Calculated properties

Ti8Co2PdSb4 (C2), Hf substituting for Ti, 1 in 16; DFT-PBEsol; substitution energy: 0.10 eV
Al3In3Ga2P2As6 (Cm); DFT-r2SCAN; E_form: -0.49 eV per atom
HfZr4Ag (P4/mmm); r2SCAN+rVV10; volume per atom: 21.8 Å³/atom
Sn3Au5In6Ag (#1); mBEEF; density of states within about 0.4 eV of the Fermi energy: 0.327 states/eV per atom
Ta (Im-3m), (311) surface, 4.5 Å film; DFT-r2SCAN; surface energy per unit area: 2.89 J/m2 [measured: Ta (bcc, Im-3m): mean surface energy 2.9 J/m² (value for 0 K)]
BiTeO4 (#1); r2SCAN+rVV10; theoretical largest eigenvalue gap in the neighborhood of the Fermi level: 3.021 eV; theoretical E_gap (HOMO-LUMO): 3.021 eV
Ti2Te3 (#148), As_Te, sublattice concentration 1/18; DFT-r2SCAN; a: 6.768 Å; lattice parameter c: 18.96 Å; average distance from the dopant site to its 4 nearest neighbors: 2.570 Å; relative change in volume per atom: -1.044 %
SrAg2S2 (P-3m1), (0001) surface, 6.9 Å film; PET-MAD-S 1.6 (machine-learned potential); surface energy per unit area: 0.38 J/m2
Mo3Nb2S7Se3 (#8); PET-MAD-S 1.6 (machine-learned potential) (remark: doubtful: it includes the strain energy of another functional's geometry); E_form: -1.02 eV per atom
AgNaN2O4 (#43), V_N (q = 0) (site 2 of 2), pure-element reservoirs, 32-atom supercell; DFT-PBEsol; formation enthalpy: 1.42 eV
Sn2TeS6 (#162); r2SCAN+D3(BJ); a: 6.426 Å; lattice parameter c: 5.971 Å
InGa2Te4 (I-42m); PET-OMAD-S (machine-learned potential) (remark: doubtful: it relaxed to a cell whose proportions differ from the given one's by over 8%); single-crystal elastic constant C44: 11.09 GPa; VRH Poisson's ratio: 0.357
ZnCd3S3Se (#8), Ga_Zn, sublattice concentration 1/4; DFT-HSE06; substitution energy: 1.40 eV
InCo4O8 (#216), (001) surface, slab thickness = 4.1 Å; HSE12 (remark: doubtful: differences from other cells or methods may come from unequal k-meshes, smearings or other settings); maximum site-projected spin moment: 1.595 μB
Nb3N2 (#167); MACE-MPA-0 (machine-learned potential); E_form: -1.01 eV per atom
AuPS2, V_P (q = 0) in a sheet, pure-element reservoirs, 32-atom supercell; DFT (LDA) (remark: doubtful: it includes the strain energy of another functional's geometry); formation enthalpy: 1.01 eV
Bi4InSe7 (#164), V_Bi (q = 0) (site 2 of 2), 36-atom simulation cell; rVV10 (remark: doubtful: the average over energy may be far from the value at the Fermi level itself, and can even change the other way); density of states within about 0.4 eV of the Fermi energy: 0.497 states/eV per atom
In8FeLa2 (#123), Ni_Fe, sublattice concentration 1/4; DFT-HSE06 (remark: not the ground state); density of states within about 0.4 eV of the Fermi energy: 0.377 states/eV per atom; spin polarization near E_F: -2.69 %; maximum site-projected spin moment: 3.111 μB
Fe8CrGe3 (#2), intermediate defect pair; DFT-r2SCAN; density of states within about 0.4 eV of the Fermi energy: 0.552 states/eV per atom; spin polarization near E_F: -9.98 %; total magnetic moment per cell: 37.61 μB; maximum site-projected spin moment: 2.504 μB
Mo3TiZr2N6 (#149), V_Zr (q = 0) (site 2 of 2), pure-element reservoirs, 36-atom supercell; PET-OMat-S (machine-learned potential); formation enthalpy: 2.52 eV
PbSnGeBr6 (#149); GW (G0W0 from HSE06); theoretical VBM–CBM gap: 3.34 eV
L12 PtFe3 (#221); BEEF-vdW; density of states within about 0.4 eV of the Fermi energy: 1.091 states/eV per atom; spin polarization near E_F: -60.98 %; maximum site-projected spin moment: 2.763 μB [measured: ordered moment 2.7 μB (Cu3Au type, for Fe, 4.2 K, atomically ordered)]
Ta3VW4 (P4/mmm), (110) surface, 4.5 Å film; DFT-PBEsol; surface energy per unit area: 3.13 J/m2
Al2PdPt2Zr3Mg (#38), (010) surface, slab thickness = 12.4 Å; BEEF-vdW; density of states within about 0.2 eV of the Fermi energy: 0.828 states/eV per atom
IrNaS2 (#164), (10-10) surface, slab thickness = 15.7 Å; DFT-HSE06; theoretical E_g (direct): 1.210 eV
HgBa2P2 (#36); MS1; theoretical VBM–CBM gap: 0.70 eV
In3Y2La (#123), (110) surface, slab thickness = 5.3 Å; DFT-r2SCAN; work function Φ: 3.29 eV
SnInNi6 (#187), B_i (q = 0), 24-atom simulation cell; mBEEF; density of states within about 0.4 eV of the Fermi energy: 0.721 states/eV per atom
AgAlTe2 (I-42d), Cd substituting for Al, 1 in 8; mBEEF (remark: doubtful: it includes the strain energy of another functional's geometry); substitution energy: 1.04 eV
AgSnSb (F-43m), neutral Sb vacancy, 24-atom cell, from the pure elements; PBEsol+SOC; formation enthalpy: 0.85 eV
Zn2SnCdTe4 (#82); HISS+SOC; theoretical E_g (direct): 1.807 eV
SnFe3Hf2 (#194), (10-10) surface, slab thickness = 13.1 Å; DFT-r2SCAN; magnetic moment: 0.87 μB per atom